DFT results

We ran revTPSS on MgCdO₂ [P4/mmm, No. 123] (remark: doubtful: it includes the strain energy of another functional's geometry) and found that its MgO–CdO mixing energy (Fm3̄m endmembers as reference) is 146.0 meV/atom. We ran PET-OMat-S (machine-learned potential) on Mg₃CdO₄ [Pm3̄m, No. 221] and found that its MgO–CdO mixing energy (Fm3̄m endmembers as reference) is 127.3 meV/atom.